- MnFeVF₆ (space group C2): r²SCAN+U total magnetic moment per atom 0.67 Bohr magnetons per atom
- Cu2Ga2TaSe5 (space group P-3m1): r²SCAN+rVV10 ΔHf -0.47 eV/atom
- InGe₂As (space group I4̄2d): r²SCAN+rVV10 total magnetic moment per atom 0.00 Bohr magnetons per atom
- TiCrMnC(001) surface (space group P4/nmm): r²SCAN E_vac − EF 4.21 eV